compound & case & method & remark & result \\
\hline
an As vacancy near the interface of Al2O3 on In0.5Ga0.5As(110) & 5.0 Å into the In0.5Ga0.5As from interface 1, the upper (110) face of In0.5Ga0.5As against Al2O3, at a site bonded to 2 Ga + 2 In & TASK & one site in one model; one charge is only metastable; includes a wider rearrangement of the stack; not converged with the cell's size; the same calculation in HSE06 missed its lab check & ε(-1/-2) − E$_{VBM}$, In$_{0.5}$Ga$_{0.5}$As 1.09 eV; ε(-1/-3) − E$_{VBM}$, In$_{0.5}$Ga$_{0.5}$As 0.99 eV; ε(-2/-3) − E$_{VBM}$, In$_{0.5}$Ga$_{0.5}$As 0.89 eV \\
an In vacancy near the interface of pseudomorphic In0.5Ga0.5As on InP(001) & 2.2 Å into the In0.5Ga0.5As from interface 1, at a site bonded to 4 As & HISS & one site in one model; a metastable level in HSE06; a broken-symmetry spin state; the same calculation in HSE06 missed its lab check & ε(-1/-2) − E$_{VBM}$, In$_{0.5}$Ga$_{0.5}$As 0.63 eV \\
an As vacancy near the interface of pseudomorphic In0.5Al0.5As on In0.5Ga0.5As(001) & 6.6 Å into the In0.5Ga0.5As from interface 1, at a site bonded to 2 Ga + 2 In & HSE & one site in one model; one charge is only metastable; this method missed its lab check & ε(+3/+1) − E$_{VBM}$, In$_{0.5}$Ga$_{0.5}$As -0.29 eV; CTL (+3/+1) depth below the In$_{0.5}$Ga$_{0.5}$As CBM 0.80 eV; ε(+3/+1) − E$_{VBM}$, In$_{0.5}$Al$_{0.5}$As -0.06 eV; CTL (+3/+1) depth below the In$_{0.5}$Al$_{0.5}$As CBM 1.40 eV; ε(+2/+1) − E$_{VBM}$, In$_{0.5}$Ga$_{0.5}$As -0.58 eV; CTL (+2/+1) depth below the In$_{0.5}$Ga$_{0.5}$As CBM 1.09 eV \\